First-principles data

Formula & Symmetry & Case & Theory & Remark & Result \\
\hline
ordered K0.5Li0.5TaO3 & R3, no. 146 & +2.4% biaxial strain in the (0001) plane, other dimensions held & rev-vdW-DF2 & - & CBM effective mass 0.81 m_e \\
MnHgSSe & R3m, no. 160 & - & PET-OMat-S (machine-learned potential) & not the ground state & frequency of the lowest Γ-point optical mode (negative values denote imaginary frequencies) 28.54 cm^-1 \\
Hg2SeTe & P-4m2 & - & PBE & - & mass density 7.503 g/cc; average nearest-neighbor distance 2.768 angstrom; unit cell dimension a 4.570 angstrom; cell length c 6.440 angstrom; average distance from the Hg site to its 4 nearest neighbors 2.796 angstrom \\
Nb2CN & P4/nmm, no. 129 & - & PBE & - & unit cell dimension a 3.145 angstrom; cell length c 8.931 angstrom; mass density 7.965 g/cc; average nearest-neighbor distance 2.207 angstrom \\
Mg3Zn2Cd3Te8 & Pm & - & r2SCAN & - & mass density 4.922 g/cc; average nearest-neighbor distance 2.733 angstrom; unit cell dimension a 7.854 angstrom; b 4.524 angstrom; cell length c 14.83 angstrom; cell angle beta (conventional cell) 90.06 deg \\
Co-Cu compound CoCu & Pmm2, no. 25 & - & PBE & - & net spin moment 0.78 μB/atom \\
cesium lutetium tin oxide CsLuSn2O6 & I-42m, no. 121 & - & LDA & - & calculated band gap 0.78 eV \\
Pt-Pd compound Pt4Pd & R-3m, no. 166 & +1.6% biaxial strain in the (0001) plane, other dimensions held & PET-MAD-S 1.6 (machine-learned potential) & - & strain energy per atom 10.18 meV/atom; mean in-plane stress σ∥ (positive = tensile) 6.397 GPa \\
2H-WSSe & P63mc, no. 186 & +1.8% shear strain between [0001] and [11-20] & GFN1-xTB (tight binding) & - & strain energy per atom 0.270 meV/atom; shear stress σs 0.266 GPa \\
hafnium tantalum molybdenum carbide HfTaMoC3 & C2/c, no. 15 & +2% uniaxial strain along [010] & PBE & - & density of states within about 0.4 eV of the Fermi energy 0.407 states/eV per atom; strain energy per atom 5.973 meV/atom; uniaxial stress (+ tensile, − compressive) 8.198 GPa \\
VPtSSe3 & P3m1 & +0.8% biaxial strain in the (0001) plane & LDA & - & net spin moment 0.20 μB/atom \\
Cu2InGaO4 & P-3m1 & - & MACE-MPA-0 (machine-learned potential) & - & frequency of the lowest Γ-point optical mode (negative values denote imaginary frequencies) 44.71 cm^-1 \\
carbon (C) & - & isolated sheet, +2.4% uniaxial strain in its plane, at right angles to a shortest lattice vector & LCBOP (force field) & - & frequency of the lowest Γ-point optical mode (negative values denote imaginary frequencies) 826.3 cm^-1 \\
manganese platinum selenide MnPtSe2 & P-3m1, no. 164 & - & PBE & - & density of states within about 0.4 eV of the Fermi energy 0.662 states/eV per atom; largest on-site spin moment 3.732 Bohr magnetons \\
ordered Hf0.2Zr0.8O2 & R-3m, no. 166 & - & LDA & - & calculated minimum direct band gap 3.594 eV \\
Ge9Si & R3m & - & PET-MAD-S 1.6 (machine-learned potential) & - & bulk modulus 64 GPa \\